Calculated properties

GAM gives a neutral selenium vacancy defect (3-fold site) in a sheet of Bi<sub>2</sub>SSe<sub>2</sub> (35-atom cell) (remark: doubtful) a VBM depth below vacuum of 5.70 eV.
DFT-HSE06 predicts that the (010) surface of monoclinic N<sub>2</sub>Te<sub>3</sub>Y<sub>4</sub> (C2/m) (6.1 Å film) has a VBM depth below vacuum of 4.27 eV.
rVV10 gives a sheet of SbSeO (C2) (1 layer) a VBM depth below vacuum of 4.98 eV.
DFT-PBEsol predicts that the (100) surface of monoclinic Cu<sub>2</sub>HfS<sub>3</sub> (P2<sub>1</sub>/m) (6.0 Å film) has a VBM depth below vacuum of 4.89 eV.
PBEsol+D3 predicts that the (11-20) surface of wurtzite CdO (P63mc) (9.1 Å film) has a VBM depth below vacuum of 5.93 eV.
DFT-HSE06 predicts that the (100) surface of tetragonal BrCl<sub>5</sub>PtTl<sub>2</sub> (I4mm) (13.8 Å film) has a VBM depth below vacuum of 7.70 eV.
vdW-DF2 predicts that the (100) surface of Ca2Pb (Pnma) (11.0 Å film) has a VBM depth below vacuum of 3.20 eV.
r²SCAN+D3(BJ)-ATM predicts that the (001) surface of tetragonal FOV (P4<sub>1</sub>2<sub>1</sub>2) (7.6 Å film) has a VBM depth below vacuum of 3.74 eV.